{"compound": "a-InGaZnO4 (low density, 5.53 g/cc)", "system": "O atom (bonded to 1 In, 1 Ga and 1 Zn; 2.92 Å from the defect) at an O vacancy holding one H (charge -1; as H on metal; the missing O was bonded to 1 In, 2 Ga and 1 Zn; nearest metals Ga at 1.8 Å, In at 2.5 Å, Ga at 2.5 Å, Zn at 2.7 Å and Zn at 2.9 Å)", "method": "r2SCAN meta-GGA", "remark": "such values missed their lab check; a learned potential made the glass; it may ionize in a larger cell; metals trap two of the electrons, and in HSE06 such forms are almost never as stable as charge +1; includes a lasting rearrangement of the glass", "C_Q(¹⁷O) [MHz]": -4.56, "η (EFG)": 0.83}